Simulation summary

HSE06 with spin-orbit coupling where it matters, over all directions gives Zn3Se2S [Cc, monoclinic] an average electron effective mass of 0.16 m_0.